polar orthorhombic (Pca21) ZrO2 with In on 6.25% of the cation sites and compensating vacancies on 1.56% of the O sites (σ = 0, Zr30In2O63 SQS (one configuration), lowest path found for P reversal of 32 f.u., no constraint on the path) was studied in HSE06 on r2SCAN+rVV10 geometries, where its calculated band gap E_g (at the transition state) equals 5.0 eV.
the hydrolysis of the Si–C bond of Si(OSiH3)2(OH)-CH3 (a low-k organosilicate cluster model) in aqueous solution (+3 explicit H2O, pure H2O, direct, no adduct, not the lowest path found) was studied in ωB97M-V/C-PCM//B3LYP-D4 (remark: this method missed its lab check), where its ΔG‡(25 °C, largest rise from reactants or any earlier minimum) equals 216.0 kJ mol⁻¹.
Within ωB97M-V//ωB97X-D3(BJ), the gas-phase dissociative ionization e⁻ + SiCpCl3 → SiCpCl2 + Cl⁺ + 2 e⁻ (remark: not checked against measurements) is found to have a thermochemical reaction threshold ΔE(0 K) of 17.83 eV.
single iron adatom on suspended monolayer GaS without defects (adatom binding site, substrate supercell of 64 atoms) was studied in HSE06+rVV10 on r2SCAN+rVV10 geometries, where its highest occupied molecular orbital (HOMO) energy with respect to the vacuum on the atom's side of the sheet equals -4.02 eV and its E_LUMO − E_vac (atom side) equals -3.53 eV.